Calculated properties

[LDA] perovskite (BaZrO3)_8 cell with 1 H inserted interstitially and Ga occupying 1 of the Zr positions, most stable configuration found, fully relaxed, P1 symmetry, pseudocubic a ≤ b ≤ c (remark: the same calculation in PBEsol on the r2SCAN+rVV10 structure missed its lab check): aa component of the electronic dielectric tensor = 4.86, ε^∞_bb = 4.88, ε∞ along c = 4.82
[RPBE on r2SCAN geometries] AlOs (No. 221), vacancy-assisted Co migration, substitutional on the Os site, paired with V_Os (remark: the same calculation in r2SCAN missed its lab check; an upper bound): Q at fixed vacancy concentration = 2.68 eV
[DD-RSH-CAM] B-Ta2O5 (C2/c), Pd on Ta's site (remark: less sure for a partly filled d or f shell; a charge may not be stable): E(-2/-1) - E_VBM = 2.79 eV, E_CBM - E(-2/-1) = 2.85 eV, E(-3/-2) - E_VBM = 3.02 eV, E_CBM - E(-3/-2) = 2.62 eV
[HSE06] extra O atom at an interstitial site near the amorphous HfO2/amorphous InGaZn4O7 interface, on the a-InGaZn4O7 side, 0.5 Å from interface 1, bonds: 2 O at charge +2, 2 Hf and 1 Zn at charge -2 (remark: one site in one model; includes a wider rearrangement of the stack; the defect moves or rebonds away from this site; this method missed its lab check): effective U for charge state -1 = -0.49 eV
[PBEsol on r2SCAN+rVV10 geometries] a free-standing (110) film of 6 cation layers cut from rutile (P42/mnm) TiO2, 2×1 cell, bare, doped with 1 Ce for Ti per 38 Å² cell, dopants in the second cation layer (remark: not checked against measurements): solution energy (taking up fluorite CeO2 and giving off rutile TiO2) = 1.869 eV per Ce, doping-induced shift of the dopant-side vacuum level relative to the far-side vacuum level = 0.38 eV
[r2SCAN+rVV10] a bilayer of α-In2Se3-type In2Te3 (fourfold side up) on α-In2Se3-type In2Te3 (fourfold side down) in AbBcA CaBbC stacking, sites lettered from the bottom, anions in capitals (remark: not checked against measurements; a layer's own planes slip at some shifts, so it may keep its form only by symmetry): VB maximum at 0.33 of the Γ-to-M segment (upper vacuum level set to zero) = -4.743 eV, VBM weight on layer 1 from the bottom = 50 %, VBM weight on layer 2 from the bottom = 50 %, CB edge position (M point) vs. top vacuum level = -3.995 eV, layer-projected weight of the conduction band minimum (CBM) on layer 1 from the bottom = 50 %, layer-projected weight of the conduction band minimum (CBM) on layer 2 from the bottom = 50 %
[r2SCAN] amorphous In-Ga oxide (In:Ga = 2:1), O atom (bonded to 3 In and 1 Ga; 3.96 Å from the defect) at interstitial H (charge -1; as a hydroxyl; nearest metals Ga at 2.4 Å, In at 2.5 Å, In at 2.7 Å, In at 2.9 Å and In at 3.0 Å) (remark: not checked against measurements; a learned potential made the glass; the structure isn't a minimum in HSE06; it may ionize in a larger cell; metals trap two of the electrons, and in HSE06 such forms are almost never as stable as charge +1; without the cell's charged background, about 0.2 eV higher per unit of positive charge; with the core hole its sign may differ): O 1s XPS binding energy shift (initial-state approximation) referenced to the mean of all O sites in the defect-free film = -0.10 eV, defect-induced initial-state shift in the O 1s binding energy of the same atom = -0.10 eV
[r2SCAN] a-InGaZnO (In:Ga:Zn = 2:1:1), O atom (bonded to 1 In and 2 Ga; 2.00 Å from the defect) at interstitial H (charge +1; as a hydroxyl; nearest metals Ga at 2.4 Å, Ga at 2.6 Å, Ga at 2.8 Å, In at 3.1 Å and Zn at 3.1 Å) (remark: not checked against measurements; a learned potential made the glass; without the cell's charged background, about 0.2 eV higher per unit of positive charge; with the core hole its sign may differ): O 1s XPS binding energy shift (initial-state approximation) referenced to the mean of all O sites in the defect-free film = 0.02 eV, defect-induced initial-state shift in the O 1s binding energy of the same atom = 0.22 eV
[r2SCAN+rVV10] clean TiN(100), O atom (in CO; bonded to C) of the adsorbed product of the step CCTBA → CO* + C11H10Co2O5* (CCTBA dissociates at its Co-C bond), areal coverage of 0.86 per square nanometer (remark: the product may have lower forms): interatomic distance between bonded O and C atoms = 1.13 angstrom, vertical offset Δz from the highest non-H atom of the pre-adsorption surface = 3.2 angstrom
[HSE06] HfSiO4 (I41/amd), P on Si's site next to Y on Hf's site, in its lowest form at each charge (remark: its two charges lie on unlike sites or axes; not checked against measurements): thermodynamic transition level ε(0/-2) relative to the valence band maximum at a hydrostatic volumetric strain of -1.5% = 6.077 eV, thermodynamic transition level ε(0/-2) relative to the valence band maximum at a hydrostatic volumetric strain of +1.5% = 5.914 eV, ε(0/-2) − E_VBM at -2% biaxial (001) strain = 6.012 eV, ε(0/-2) − E_VBM at +2% biaxial (001) strain = 5.971 eV, Fermi level above EV at which the stable charge state changes between 0 and -2, for the lowest-energy defect orientation at -1% strain under uniaxial stress along [100] = 5.998 eV, Fermi level above EV at which the stable charge state changes between 0 and -2, for the lowest-energy defect orientation at +1% strain under uniaxial stress along [100] = 5.994 eV
[ωB97M-V/SMD//B3LYP-D4] HF-mediated Al–N bond scission in the AlN model cluster Al(NH2)2(NH3)-NHAl(NH2)2(NH3) in water, plus 3 explicit H2O, etchant conc. 1 M, route beginning with attachment of the incoming group to the metal (remark: this method missed its lab check; includes the metal's uptake of water; the metal may hold too few waters; forms with a further bridge, which can be much lower, were left out): Gibbs free energy of association of the separated reactants into the reactant complex at 25 °C = -260.5 kJ mol⁻¹, relative Gibbs energy of TS1 (Al-F formation, 25 °C, separated reactants taken as zero) = -218.2 kJ mol⁻¹, free energy at 25 °C of the intermediate with the bond unbroken and a new non-aqua ligand on the metal centre, relative to the isolated reactants = -266.7 kJ mol⁻¹, Gibbs free energy of TS2 (Al–N bond cleavage) relative to the separated reactants at 25 °C = -221.0 kJ mol⁻¹, relative free energy of the product complex (PC) at 25 °C, with the sum of the isolated reactants set to zero = -280.3 kJ mol⁻¹
[HSE06 on r2SCAN geometries] amorphous In-Ga-Zn oxide (In:Ga:Zn = 2:3:1), O atom (bonded to 1 In and 2 Ga at 1.84 to 2.13 Å), defect-free, quenched sample 5 (remark: such values missed their lab check; a learned potential made the glass): ¹⁷O QCC (C_Q) = 4.88 MHz